bare Mo(110), surface Mo atom (bonded to H and 10 Mo, and to Si of the adsorbate; level with the adsorbate-free surface's top heavy atom; one of 2 alike) beside the adsorbed product of the step SiH2Cl2 → SiH2Cl* + Cl*, coverage 0.89 per nm²; RPBE ΔSCF on r2SCAN+rVV10 geometries (remark: its lab check passed, but had no case like this; the product may have lower forms); Mo 3d5/2 binding energy (referenced to the Fermi level, calibrated to one measured line) 227.68 eV; Mo 3d5/2 binding energy shift relative to the substrate peak -0.22 eV